Calculated properties

- Hf on an amorphous HfSiO$_4$ substrate: r²SCAN (remark: a learned potential made the glass) work function of the separated electrode 3.421 eV, unrelaxed W$_{sep}$ 2.792 J/m2
- Ir$_3$W on an amorphous ZrO$_2$ substrate: r²SCAN (remark: a learned potential made the glass) work function of the separated electrode 4.881 eV, unrelaxed W$_{sep}$ 2.237 J/m2
- Ti$_3$Mn on an amorphous HfO$_2$ substrate: r²SCAN (remark: a learned potential made the glass) work function of the separated electrode 3.569 eV, unrelaxed W$_{sep}$ 3.889 J/m2
- crystalline TiWC$_2$ on an amorphous HfSiO$_4$ substrate, with 4.5 interfacial O atoms per nm²: r²SCAN (remark: a learned potential made the glass) work function of the separated electrode 5.001 eV
- largely disordered AuZr on amorphous ZrO2 with 7 O/nm² between them: r²SCAN (remark: a learned potential made the glass) work function of the separated electrode 4.622 eV
- crystalline Ti$_3$Zr on an amorphous Al$_2$O$_3$ substrate, with 7 interfacial O atoms per nm²: r²SCAN (remark: a learned potential made the glass) work function of the separated electrode 3.360 eV, unrelaxed W$_{sep}$ 2.130 J/m2
- AuPt on an amorphous HfSiO$_4$ substrate: r²SCAN (remark: a learned potential made the glass) work function of the separated electrode 5.233 eV, unrelaxed W$_{sep}$ 0.457 J/m2
- crystalline W$_3$Mo on an amorphous ZrO$_2$ substrate, with 4.5 interfacial O atoms per nm²: r²SCAN (remark: a learned potential made the glass) work function of the separated electrode 5.100 eV, unrelaxed W$_{sep}$ 2.157 J/m2
- Nb$_3$Al on an amorphous Al$_2$O$_3$ substrate: r²SCAN (remark: a learned potential made the glass) work function of the separated electrode 3.890 eV, unrelaxed W$_{sep}$ 1.981 J/m2
- Os$_3$Lu on an amorphous HfO$_2$ substrate: r²SCAN (remark: a learned potential made the glass) work function of the separated electrode 3.184 eV, unrelaxed W$_{sep}$ 3.398 J/m2
- Co$_3$Ga on an amorphous HfSiO$_4$ substrate: r²SCAN (remark: a learned potential made the glass) work function of the separated electrode 4.414 eV, unrelaxed W$_{sep}$ 0.570 J/m2
- largely disordered Ba on amorphous ZrO2 with 2 O/nm² between them: r²SCAN (remark: a learned potential made the glass) work function of the separated electrode 2.493 eV, unrelaxed W$_{sep}$ 3.258 J/m2